First-principles data

When Cl7 Mn2 Rb3 [I4/mmm, No. 139] is calculated with r²SCAN+U+rVV10, the largest atom-resolved magnetic moment is 4.44 μB, the net magnetization is 0.00 T and the energy of the lowest non-ferromagnetic order relative to the ferromagnetic state is -36 meV per magnetic atom. When Cl7 Mn2 Rb3 (I4/mmm) is measured, the ordered moment is 4.3 μB (Sr3Ti2O7 type, for Mn, along c, precipitated from solution, neutron diffraction).

When Mn1 O1 [R-3m, No. 166] is calculated with r²SCAN+U, the largest atom-resolved magnetic moment is 4.24 μB, the net magnetization is 0.00 T and the energy of the lowest non-ferromagnetic order relative to the ferromagnetic state is -93 meV per magnetic atom. Measurements on Mn1 O1 (phase not stated) find an ordered moment of 4.58 μB (for Mn, type-II antiferromagnetic phase).